Calculated properties

atomic Si adsorbed on Si-terminated MnP-type RhSi(011) (axes b < a < c) precovered with 13.9 F per nm², slab cell with a surface area of 1.58 nm² by rev-vdW-DF2 (remark: the surface itself rearranges; the layer rearranges into a lower form than its reference; the layer has a lower arrangement that the search missed; the search may have missed a lower arrangement of the layer; may include a further rebuilding of the surface; the layer is metastable) => total net Bader charge summed over the adsorbate atoms 0.68 e, adsorption-induced work function shift Δφ -0.05 eV, ω_max of the adsorbate (harmonic) 311 1/cm
amorphous gallium-zinc oxide (1:5 Ga:Zn), O atom (bonded to 4 Zn; 3.16 Å from the defect) at an O vacancy holding one H (charge +1; as H on metal; the missing O was bonded to 2 Ga and 1 Zn; nearest metals Ga at 1.7 Å, Zn at 2.0 Å, Ga at 2.9 Å, Zn at 3.1 Å and Ga at 3.4 Å) by HSE06 on r2SCAN geometries (remark: such values missed their lab check; a learned potential made the glass) => ¹⁷O QCC (C_Q) 2.45 MHz
HfZrO4 (Pc), Mn on Hf's site, polar orthorhombic phase, Hf and Zr in alternate (001) planes, charge +1, spin 2, about C1 symmetry, nucleus: Zr with 7 O at 2.02 to 2.33 Å, 3.28 Å from the atom with the most spin by PBEsol on HSE06 geometries (remark: not checked against measurements; a state with opposed spins is lower; the ground state is unsure; the sign means little, as η is near 1) => ⁹¹Zr nuclear quadrupole coupling constant (NQCC) 25.8 MHz
individual O atom on a defect-free, free-standing trigonal prismatic (1H) WSe2 monolayer by rev-vdW-DF2 on r2SCAN+rVV10 geometries (remark: r2SCAN+rVV10 missed the one such barrier measured; a lower site may be missing; a trap on the path costs more to leave; the highest hop lies on one face, not in the crossing; partly strain, at r2SCAN+rVV10's lattice constant) => energy barrier for passing through the sheet from the landing site 1.46 eV